With binary-encounter-Bethe (BEB) theory on Hartree-Fock orbitals with an ωB97M-V threshold, we obtain for gaseous NbF2Cl3 (name: trichlorodifluoroniobium) (remark: not checked against measurements) a total electron ionization cross section at 15 eV of 0.741 Å².